With SevenNet-0 (machine-learned potential), we obtain for Cd2SSe [R-3m] a Voigt–Reuss–Hill shear modulus of 23.01 GPa, a polycrystalline Young's modulus (Hill) of 61.83 GPa, a C<sub>11</sub> of 96.71 GPa, a C<sub>12</sub> of 50.65 GPa, a C<sub>13</sub> of 48.52 GPa and a C<sub>33</sub> of 104.2 GPa. Calculations on YScAlN<sub>3</sub> [Cm, #8] with PET-OMat-S (machine-learned potential) yield a Voigt–Reuss–Hill shear modulus of 104.5 GPa and a polycrystalline Young's modulus (Hill) of 257.5 GPa. With SevenNet-0 (machine-learned potential), we obtain for GaAlAsSb [Pm, #6] a Voigt–Reuss–Hill shear modulus of 19.68 GPa and a polycrystalline Young's modulus (Hill) of 52.07 GPa. Calculations on Ni<sub>3</sub>Ga<sub>2</sub>Sn<sub>2</sub> [Cm, #8] with MACE-MPA-0 (machine-learned potential) yield a Voigt–Reuss–Hill shear modulus of 38.22 GPa, a polycrystalline Young's modulus (Hill) of 101.1 GPa, an isotropic Poisson ratio (VRH) of 0.323, an isotropic aggregate V<sub>P</sub> of 4.280 km/s, an aggregate shear-wave velocity V<sub>S</sub> of 2.191 km/s and a Debye temperature from elastic constants of 287.2 K.